Computed values

Calculations on Ag on Hf's site in monoclinic HfO2 in P21/c (net spin 0 μB at charge +1 and 1 μB at charge 0) with HSE06 (remark: one charge is never the lowest (negative U); the carrier changes its orbital on the way; one vibration describes it poorly; from an extrapolated curve; such barriers missed their lab check, and real ones can be far lower) yield a height of the crossing point above the initial-state minimum in the configuration coordinate diagram, electron capture at q = +1 of 0.05 eV.